DFT results

compound	system	functional	remark	E_sol (most stable site, vs. free gas, < 0 if bound, median of 5 cells) [eV]
La2Si2O7 in the amorphous state	one Ar atom	r2SCAN on r2SCAN+rVV10 geometries	not checked against measurements; a learned potential made the glass	0.69